crystal, system, functional, "distance from the Rh atom to its nearest neighbour, Te (charge +1) [Å]", displacement of the Rh atom from the lattice site (charge +1) [Å], "distance from the Rh atom to its nearest neighbour, Te (charge -1) [Å]", displacement of the Rh atom from the lattice site (charge -1) [Å]
cadmium(II) telluride (CdTe), rhodium-for-cadmium substitution, HSE, 2.60, 0.03, 2.66, 0.20